{"compound": "ordered Hf0.5Zr0.5O2", "space_group": "P2_1, #4", "system": "Ba_Hf defect, ordered alloy", "method": "r2SCAN with HSE06 band edges + a polaron self-interaction correction", "remark": "a charge may not be stable; such peaks were too low in GaN", "emission peak energy for radiative electron capture in charge state -1 [eV]": 2.88}